DFT results

compound; space group; method; D(E) averaged from about 0.2 eV below to about 0.2 eV above EF [states/eV per atom]; spin polarization near EF [%]; maximum local spin moment [Bohr magnetons]
PtCoSi; P3m1; DFT-PBE; 0.629; -39.29; 0.756